low-density a-InGaZnO4 model with ρ = 5.53 g·cm⁻³, O atom (neighbours Ga at 1.84 Å (which has 4 O), Ga at 1.86 Å (4 O), Zn at 2.22 Å (5 O)), defect-free, quenched sample 1, 1 eV broadening, energy scale calibrated to ZnO's measured peak; r2SCAN with half a core hole (remark: not checked against measurements; a learned potential made the glass); O K-edge XAS peak cross-section (1st of 4 peaks) 1.22 Mb; O K-edge XANES peak height (absolute cross section, 2nd of 4 peaks) 1.16 Mb; σ_peak (O K-edge XAS, peak 3 of 4) 0.82 Mb; oxygen K-edge X-ray absorption cross section at peak 4 of 4 0.42 Mb